Calculated properties

Within r²SCAN on HSE06 geometries, the Ca_Ga–Hᵢ complex in GaN (gallium nitride) (charge +1, spin 1/2, about C1 symmetry, nucleus: Ca with 4 N at 2.20 to 2.28 Å, part of the defect, 2.28 Å from the atom with the most spin) is found to have a ⁴³Ca nuclear quadrupole coupling constant of -2.10 MHz and a local spin population from Voronoi analysis of 0.033 electrons.